Calculated properties

The reaction HfCp(NMe2)3 → C11H22HfN3* + H* (by C-H scission; HfCp(NMe2)3 = (cyclopentadienyl)tris(dimethylamido)hafnium) at a full inhibitor layer of 1,3-dimethylimidazol-2-ylidene (bound by IMe → C5H7N2* + ½ H2; 3.8 per nm²), less one molecule per cell, on Ru (0001), bare (A = 1.57 nm² per cell) was studied in r2SCAN+rVV10, where its length of the reacting C–H bond in the transition-state structure equals 1.88 Å, its length of the reacting H–Ru bond in the transition-state structure equals 1.79 Å and its length of the reacting C–Ru bond in the transition-state structure equals 3.40 Å.
Within r2SCAN+rVV10, the reaction HfCp(NMe2)3 → C11H22HfN3* + H* (by C-H scission; HfCp(NMe2)3 = (cyclopentadienyl)tris(dimethylamido)hafnium) at a full inhibitor layer of butyl(dimethylamino)dimethylsilane (bound by SiMe2(nBu)(NMe2) → SiC8H20N* + ½ H2; 2.0 per nm²) on W (110), bare (A = 1.48 nm² per cell) is found to have a length of the reacting C–H bond in the transition-state structure of 1.83 Å, a length of the reacting H–W bond in the transition-state structure of 1.98 Å and a length of the reacting C–W bond in the transition-state structure of 3.61 Å.